Computed values

α-cristobalite SiO2(101) with 4.9 F per nm², ligand transfer F* + SiCl4 → Cl* + SiFCl3, which hands Cl to a top Si atom (originally bonded to 3 O and 1 F), 1.63 nm² cell | transition-state theory on HSE06-D3(BJ)//r2SCAN+rVV10 (remark: r2SCAN+rVV10 missed its lab check on barriers) | log10 of the rate per vacant site in s⁻¹ for barrier crossing from the gas phase, 1 Torr and 150 °C -20.2 | log10 of the rate per vacant site in s⁻¹ for barrier crossing from the gas phase, 1 Torr and 250 °C -16.2 | log10 of the rate per vacant site in s⁻¹ for barrier crossing from the gas phase, 1 Torr and 350 °C -13.4 | log10 of the rate coefficient in s⁻¹ for crossing the activation barrier from the adsorbed state, 150 °C -13.7 | log10 of the rate coefficient in s⁻¹ for crossing the activation barrier from the adsorbed state, 250 °C -8.9 | log10 of the rate coefficient in s⁻¹ for crossing the activation barrier from the adsorbed state, 350 °C -5.6